Simulation summary

L10 CoNi (#123), (110) facet, 6.9 Å film by SevenNet-0 (machine-learned potential) -> surface energy 2.08 J/m²
orthorhombic perovskite LaGaO3, (100) facet, 5.5 Å film by GGA-PBE -> electron affinity 2.54 eV
PdAuCu2Sn2 (I4mm) by PET-OMAD-S (machine-learned potential) -> formation energy -0.21 eV per atom
monoclinic NbWS2Te2 (#8), nanosheet, 1 layer by LDA (remark: doubtful) -> work function 5.10 eV
Heusler Co2MnGa, Ga_Co[0], 32-atom cell, from the pure elements by PET-OMat-S (machine-learned potential) -> formation energy 0.76 eV
monoclinic ordered ZrS0.5Se1.5 (#8), V_Zr[0] (next to 2 S and 4 Se), 36-atom cell, from the pure elements by r2SCAN+D3(BJ) (remark: doubtful: the cell, or its vacuum, may be too small for this result) -> formation energy 8.44 eV
orthorhombic CoCu3 (#63), (001) facet, 7.0 Å film by GGA-PBEsol -> mean distance to the nearest neighbour 2.398 Å, distance between the film's outermost nuclei 5.241 Å, shortest distance between two atoms 2.236 Å
monoclinic Sc4AlInN6 (#5) by PET-OMat-S (machine-learned potential) -> formation energy -1.41 eV per atom